In0.3125Ga0.6875As0.75Sb0.25/In0.125Al0.6875Ga0.1875As0.6875Sb0.3125 on InP(001); HSE06+SOC; CBO (In₀.₁₂₅Al₀.₆₈₇₅Ga₀.₁₈₇₅As₀.₆₈₇₅Sb₀.₃₁₂₅ − In₀.₃₁₂₅Ga₀.₆₈₇₅As₀.₇₅Sb₀.₂₅): 0.790 eV; VBO (In₀.₃₁₂₅Ga₀.₆₈₇₅As₀.₇₅Sb₀.₂₅ − In₀.₁₂₅Al₀.₆₈₇₅Ga₀.₁₈₇₅As₀.₆₈₇₅Sb₀.₃₁₂₅): 0.293 eV; theoretical band gap E_g of In₀.₁₂₅Al₀.₆₈₇₅Ga₀.₁₈₇₅As₀.₆₈₇₅Sb₀.₃₁₂₅: 1.58 eV
HfO₂ (010) (Pbca) grown on orthorhombic LiC (011); r2SCAN+rVV10; work of separation (WoS): 1.56 J/m2; d_min (film–substrate): 1.78 angstrom; interface dipole potential: 1.90 eV
Pnma GdScO3(001) on Fd-3m Ge(110); r2SCAN+rVV10 with HSE06 band edges (remark: 4f levels left out); VBO (GdScO₃ − Ge): -3.36 eV; CBO (GdScO₃ − Ge): 2.25 eV
Cmcm ScSi(010) on C2/m Ni3Sn4(001), fit 4; r2SCAN+rVV10; work of separation (WoS): 2.01 J/m2; d_min (film–substrate): 2.38 angstrom; ΔΦ (ScSi relative to Ni₃Sn₄): -1.72 eV
P42/mnm RuO2(110) on I41/amd HfSiO4(100); r2SCAN+rVV10; d_min (film–substrate): 2.15 angstrom; interface dipole potential: -0.330 eV
cubic TaN (100) grown on cubic HfO₂ (111); r2SCAN+rVV10; d_min (film–substrate): 2.03 angstrom; interface dipole potential: -0.704 eV
diamond (C); DFT-r2SCAN; theoretical E_gap: 4.4 eV; vs lab value: band gap = 5.5 eV (diamond, bulk)
4H-SiC covered by amorphous AlYO₃; dielectric-dependent PBE0 (remark: a learned potential made the glass); theoretical energy gap of the insulator: 6.42 eV
fcc Pt (110) grown on β-Ta₂N (101̄0), fit 2; r2SCAN+rVV10; work of separation (WoS): 5.00 J/m2; d_min (film–substrate): 2.09 angstrom; ΔΦ (Pt relative to Ta₂N): 1.27 eV
D022-type Ni₃Al; DFT-r2SCAN; mean atomic volume: 11 Å³/atom
orthorhombic Pd₃Te₂ (010) grown on cubic KCl (100); r2SCAN+rVV10; d_min (film–substrate): 2.69 angstrom; interface dipole potential: 1.08 eV
cubic CaSe (100) contacted by cubic VN (100); r2SCAN+rVV10 with HSE06 band edges (remark: this method failed a lab check: a barrier's change between two metals on one substrate); Φ_Bn: 1.06 eV; Φ_Bp: 1.78 eV